Calculated properties

Formula, Space group, System, Theory, Result, experiment
NaZnAs, Pnma, -, r2SCAN, mass density 4.70 g/cm³; decomposition energy (negative if stable) 6 meV/atom; E_coh per atom 2.34 eV atom⁻¹, -
U₃N₅, P2₁/c, -, r2SCAN, mass density 11.36 g/cm³; decomposition energy (negative if stable) -2 meV/atom; E_coh per atom 6.71 eV atom⁻¹, -
In₂TeSe₅, P3̄m1, -, r2SCAN+rVV10, mass density 5.90 g/cm³; E_coh per atom 3.07 eV atom⁻¹; N(EF) 0.092 per eV per atom, -
CuP, P21/c, no spin, r2SCAN+rVV10, mass density 5.51 g/cm³; E_coh per atom 3.86 eV atom⁻¹; N(EF) 0.063 per eV per atom, -
half-Heusler titanium nickel tin, F4̄3m, -, r2SCAN, mass density 7.27 g/cm³; decomposition energy (negative if stable) -144 meV/atom; E_coh per atom 4.78 eV atom⁻¹, "density 7.14 g/cm³ (AgAsMg type, powder, X-ray density)"
Hf₆Zr₂C, R3m, -, r2SCAN, mass density 11.33 g/cm³; decomposition energy (negative if stable) 30 meV/atom; E_coh per atom 6.59 eV atom⁻¹; N(EF) 0.59 per eV per atom, -
Sc₃Co₃Ge₂As, P6̄2m, -, r2SCAN, mass density 6.32 g/cm³; E_coh per atom 4.83 eV atom⁻¹; N(EF) 0.283 per eV per atom, -
HgV2O6, Pbcn, -, r2SCAN, mass density 6.46 g/cm³; decomposition energy (negative if stable) 28 meV/atom; E_coh per atom 5.01 eV atom⁻¹, -
Ta₂MoN, Pmma, -, r2SCAN, mass density 14.16 g/cm³; decomposition energy (negative if stable) 104 meV/atom; E_coh per atom 7.28 eV atom⁻¹; N(EF) 0.40 per eV per atom, -
CrRuSbO₇, C2, -, r2SCAN+U+rVV10, mass density 6.10 g/cm³; N(EF) 0.343 per eV per atom, -
BiPtO₄, P1̄, -, r2SCAN+rVV10, mass density 10.05 g/cm³; decomposition energy (negative if stable) 83 meV/atom; E_coh per atom 4.26 eV atom⁻¹; N(EF) 0.17 per eV per atom, -
yttrium cobaltite, Cc, -, r2SCAN, mass density 5.30 g/cm³; decomposition energy (negative if stable) 128 meV/atom; E_coh per atom 5.97 eV atom⁻¹, -